Simulation summary

r2SCAN ΔSCF gives a Ga atom (with a share of the trapped electrons; neighbours O at 1.84, 1.84 and 1.86 Å; nearest metal In at 2.57 Å; 3.54 Å from the defect) at interstitial H (charge -1; as a hydroxyl; nearest metals Zn at 2.6 Å, Zn at 2.7 Å, Zn at 2.8 Å, In at 2.9 Å and In at 3.3 Å) in amorphous InGaZnO₄ quenched at 270 K/ps (remark: not checked against measurements; a learned potential made the glass; metals trap two of the electrons, and in HSE06 such forms are almost never as stable as charge +1; includes a lasting rearrangement of the glass; without the cell's charged background, about 0.2 eV higher per unit of positive charge) a gallium 2p core-level binding energy minus its mean value in the film without defects of -0.71 eV.
r2SCAN ΔSCF gives a Ga atom (with a share of the trapped electrons; neighbours O at 1.89, 1.94 and 1.95 Å; nearest metal Ga at 2.37 Å; 3.26 Å from the defect) at interstitial H (charge -1; as a hydroxyl; nearest metals Ga at 2.4 Å, Ga at 2.7 Å, Ga at 2.8 Å, Ga at 2.9 Å and Ga at 3.1 Å) in amorphous Ga2O3 (remark: not checked against measurements; a learned potential made the glass; metals trap two of the electrons, and in HSE06 such forms are almost never as stable as charge +1; without the cell's charged background, about 0.2 eV higher per unit of positive charge) a gallium 2p core-level binding energy minus its mean value in the film without defects of -0.58 eV.